- Co4Ag (R-3m): r²SCAN formation energy 0.21 eV per atom
- CuAgP$_2$N$_4$ (No. 82), 1/1 superlattice: HSE06 (remark: doubtful: two programs disagree under PBEsol) formation energy -0.22 eV per atom
- Sr$_4$Ag$_4$AsPBi$_2$ (No. 156), 1/1 superlattice: r²SCAN formation energy -0.76 eV per atom
- YPtNiIn (No. 186): r²SCAN formation energy -0.77 eV per atom
- FeRuP$_2$ (No. 44): HSE06 (remark: doubtful: it relaxed to a cell whose proportions differ from the given one's by over 8%) formation energy -0.09 eV per atom
- MnAsTe$_2$ (No. 166), 1/1 superlattice: HSE06 (remark: doubtful: it includes the strain energy of another functional's geometry) formation energy -0.03 eV per atom
- Sn3Pb3S2Te4 (Pm): PBEsol formation energy -0.37 eV per atom
- Cu$_2$SiGeAs$_2$S$_2$ (No. 160), 1/1 superlattice: LDA (remark: doubtful: it includes the strain energy of another functional's geometry) formation energy -0.28 eV per atom
- TiFe$_4$Zn (No. 216): r²SCAN (remark: doubtful: it includes the strain energy of another functional's geometry) formation energy -0.02 eV per atom
- BaCdBiH (P4/nmm): rev-vdW-DF2 (remark: doubtful: it includes the strain energy of another functional's geometry) formation energy -0.55 eV per atom
- HfZrTi$_2$N$_4$ (No. 10): LDA (remark: doubtful: it includes the strain energy of another functional's geometry) formation energy -2.11 eV per atom
- Nb$_2$SnSiAs$_2$ (No. 115), 1/1 superlattice: PBEsol formation energy -0.39 eV per atom
- Fe4Al3Si (P4/mmm): MACE-MPA-0 (machine-learned potential) formation energy -0.39 eV per atom
- Y4Zn2MgAl (P4/mmm), 2 + 2 superlattice: PET-OMAD-S (machine-learned potential) formation energy -0.32 eV per atom
- EuLiTeH (No. 129): SevenNet-0 (machine-learned potential) formation energy -1.09 eV per atom
- AlGaTe$_2$ (No. 129), 2/2 superlattice: SevenNet-0 (machine-learned potential) (remark: doubtful: it relaxed to a cell whose proportions differ from the given one's by over 8%) formation energy -0.23 eV per atom